Simulation summary

MACE-MPA-0 (machine-learned potential) predicts that AgTlTe in Cmcm, #63 (remark: doubtful: it relaxed to a cell whose proportions differ from the given one's by over 8%) has a lowest optical phonon frequency at Γ (imaginary shown as negative) of 14.74 cm-1.
r2SCAN predicts that ZrTaP in P-62m, #189 has a DOS within ~0.2 eV of EF of 0.837 states/eV per atom.
optB86b-vdW predicts that Ru3Pt2Ni in P4/mmm (+0.75% biaxial strain in the (100) plane) has a DOS within ~0.2 eV of EF of 1.368 states/eV per atom, a ΔE vs. the undeformed cell of 2.246 meV atom⁻¹ and a mean in-plane stress (negative in compression) of 3.652 GPa.
r2SCAN gives Ir4SbAs3Se4 in R3 (remark: doubtful) an electron band mass of 1.06 m0.